Computed values

When ordered Al₀.₇₅Ga₀.₂₅As₀.₅Sb₀.₅ in Pmm2 is calculated with PBE+D3(BJ) (remark: doubtful: it includes the strain energy of another functional's geometry), the formation enthalpy is -0.2 eV atom⁻¹.
We ran GFN1-xTB (tight binding) on the neutral V_{S} defect (site 5 of 6) in TaMo₃S₆Se₂ in Pm (periodic cell with 24 atoms) and found that its near-Fermi-level density of states (DOS, window half-width ≈ 0.4 eV) is 0.372 states/eV per atom.